First-principles data

We ran r2SCAN + spin-orbit coupling + Boltzmann transport with a constant mean free path on La7Ni3 [P63mc] (r2SCAN structure) (remark: the same calculation in r2SCAN missed its lab check) and found that its ordinary Hall effect (OHE) coefficient in a weak a-axis magnetic field at 295 K (negative for electrons) is 2.62 ×10⁻¹⁰ m³/C, its weak-field ordinary Hall constant at 295 K for a c-axis field (positive if hole-like) is -12.7 ×10⁻¹⁰ m³/C and its direction-averaged ordinary low-field Hall coefficient R_H at 295 K (negative for electrons) is -2.47 ×10⁻¹⁰ m³/C. We ran RPBE//rev-vdW-DF2 on the reaction COOH* → CO2* + H* on Ru(10-11) (remark: not checked against measurements) and found that its reaction energy with each species adsorbed separately is -0.18 eV. When polar orthorhombic (Pca21) Hf0.5Zr0.5O2 with Zn on 6.25% of the cation sites and compensating vacancies on 3.12% of the O sites (stress-free, one quasi-random Hf15Zr15Zn2O62 cell) is calculated with DFT (PBEsol) (remark: not checked against measurements), the bulk modulus (Voigt–Reuss–Hill average) is 201 GPa and the shear modulus (Voigt–Reuss–Hill average) is 91 GPa. When a Si dangling bond (backed by three N) near the interface of SiO2 on Si3N4 (model 2) (a-Si₃N₄ side of interface 1, d = 5.4 Å) is calculated with HSE06 hybrid DFT (remark: one site in one model; this method missed its lab check), the Fermi contact coupling of 29Si at the atom carrying the most spin, charge state 0 is -887.8 MHz. When the Cl_As defect in ZB gallium(III) arsenide (1 x 10^20 uncharged defects per cm³, chlorine relaxed away from the ideal site) is calculated with r2SCAN + T-matrix and Boltzmann transport (remark: this method missed its lab check; rough, as an atom is too loosely held to be harmonic), the 200 K lattice thermal conductivity is 16.6 W/(m·K), the 400 K lattice thermal conductivity is 11.2 W/(m·K) and the 600 K lattice thermal conductivity is 8.58 W/(m·K). When the gas-phase reaction WCl5 + SiH(OSiH3)3 → W(Si(OSiH3)3)Cl4 + HCl (second reactant: a molecular model of a hydride; surface modeled: silica) is calculated with r2SCAN-D4//ωB97X-D3(BJ) (remark: not checked against measurements; another of the model's groups binds in the highest saddle, which may lie too low; strong spin-orbit coupling is left out), the Δ‡H at 298 K (doublet PES, referenced to separated reactants) is 92.8 kJ/mol. When the Y_Si defect in diamond cubic silicon [Fd3̄m] (off-centre Y configuration, q = -1, n_def = 1 × 10^20 cm^-3, phonon–electron scattering omitted) is calculated with HSE06 (partly with r2SCAN force constants) + T-matrix and Boltzmann transport (remark: the same calculation in r2SCAN missed its lab check on dopants that give free carriers; from a small supercell, whose images affect the defect strongly; rough, as an atom is too loosely held to be harmonic), the mean inverse phonon lifetime at 1 THz from the defect mass difference alone is 0.14 ns⁻¹, the mean inverse phonon lifetime at 1.5 THz from the defect mass difference alone is 0.86 ns⁻¹, the mean inverse phonon lifetime at 2 THz from the defect mass difference alone is 3.9 ns⁻¹, the mean inverse phonon lifetime at 3 THz from the defect mass difference alone is 110 ns⁻¹, the mean inverse phonon lifetime at 4 THz from the defect mass difference alone is 92 ns⁻¹ and the mean inverse phonon lifetime at 6 THz from the defect mass difference alone is 49 ns⁻¹. We ran rev-vdW-DF2 on an ordered monolayer of the phosphonic acid C10H6F17O3P (R-PO(OH)2 → RPO3H* + H*, R = 1H,1H,2H,2H-perfluorodecyl, H* on a surface anion) on pristine Cu₂O(111) (1-molecule cell, 3.23 molecules/nm²) (remark: not checked against measurements; a non-stoichiometric surface may be more stable; includes a rearrangement of the surface) and found that its energy change per molecule on reaction of the gas with the uncoated surface (negative if energy is released) is -2.91 eV and its ΔE_rxn per unit area (vs uncoated surface + gas, negative if exothermic) is -9.4 eV/nm². We ran r2SCAN+rVV10 on the short-circuited NbN(111)/wz-Al₀.₆₇Sc₀.₃₃N(0001)/NbN(111) heterostructure with each electrode terminated by its N plane (single-domain ordered alloy film of 8 cation planes, less abundant cation in zigzag chains, atomically sharp contacts to rock-salt NbN strained to the film, first plane at the interface P points away from) (remark: not checked against measurements; the electrode is strained by up to 5.0%; an electrode reconstructed) and found that its cation–anion polar displacement along the film normal in cation plane 7 is 0.49 Å and its cation–anion polar displacement along the film normal in cation plane 8 is 0.50 Å. We ran scalar-relativistic r2SCAN on an isolated neutral Y–I atom pair (in the lowest electronic state located) and found that its HOMO energy at 0.8 Å is -3.54 eV, its HOMO energy at 0.9 Å is -3.31 eV, its HOMO energy at 1 Å is -2.95 eV, its HOMO energy at 1.1 Å is -2.53 eV, its HOMO energy at 1.2 Å is -3.29 eV and its HOMO energy at 1.3 Å is -3.20 eV. When gaseous SiF2ClBr (name: bromochlorodifluorosilane) is calculated with binary-encounter-Bethe (BEB) theory on Hartree-Fock orbitals with an ωB97M-V threshold (remark: not checked against measurements), the Maxwell-averaged electron ionisation rate coefficient ⟨σv⟩ at T_e = 2 eV is 1.1e-16 m³/s, the Maxwell-averaged electron ionisation rate coefficient ⟨σv⟩ at T_e = 3 eV is 1.2e-15 m³/s, the Maxwell-averaged electron ionisation rate coefficient ⟨σv⟩ at T_e = 5 eV is 9.7e-15 m³/s and the Maxwell-averaged electron ionisation rate coefficient ⟨σv⟩ at T_e = 10 eV is 6e-14 m³/s. We ran LAK on r2SCAN geometries on an O atom (bonded to 1 Ga and 2 Zn; to 1 Ga and 3 Zn without the defect; 3.80 Å from the defect) at interstitial H (charge -1; as H on metal; nearest metals Zn at 1.8 Å, In at 1.9 Å, Zn at 2.5 Å, Ga at 2.8 Å and In at 3.1 Å) in a-InGaZnO₄ at a low density of 5.53 g/cm³ (remark: such values missed their lab check; a learned potential made the glass; usually not the lowest form at this charge) and found that its ¹⁷O NMR quadrupolar coupling parameter C_Q is 4.43 MHz. We ran r2SCAN meta-GGA on F trapped at a vacancy of Ti in TiAl [P4/mmm] (F next to 4 Ti, one Al atom moved from its own site to a site of Ti) (remark: run without spin, though r2SCAN would give the crystal moments) and found that its d_min(F-Ti) is 2.14 Å and its d(F–V_Al) with the vacancy at the nearest ideal Al site is 1.24 Å. We ran PBE0-D3(BJ)//ωB97X-D3(BJ) on the gas-phase oxidative addition Rh(EtCp)(CO) + NH3 → RhH(EtCp)(NH2)(CO) (remark: the same calculation in ωB97M-V missed its lab check on activation energies) and found that its activation enthalpy at 298 K relative to the separated reactants on the singlet surface is -3.6 kJ/mol. We ran r2SCAN+rVV10 on a free-standing (011) slab of monoclinic (P21/c) ZrO₂ with 8 cation layers (biaxial strain ε = +3%, bare surfaces) (remark: not checked against measurements) and found that its mean surface M–(μ_2-O) bond distance is 1.98 Å, its avg. Bader charge of surface O (CN = 2) is -1.21 e, its mean surface M–(μ_3-O) bond distance is 2.15 Å and its avg. Bader charge of surface O (CN = 3) is -1.33 e. When Mo₃B₂ [P4/mbm] (cell and coordinates from the r²SCAN meta-GGA) is calculated with r2SCAN + spin-orbit coupling, the specific Sharvin conductance, (001) plane is 0.779 ×10¹⁵ S/m², the specific Sharvin conductance, (100) plane is 0.880 ×10¹⁵ S/m², the specific Sharvin conductance, (110) plane is 0.850 ×10¹⁵ S/m², the specific Sharvin conductance, (101) plane is 0.777 ×10¹⁵ S/m² and the specific Sharvin conductance, (111) plane is 0.787 ×10¹⁵ S/m².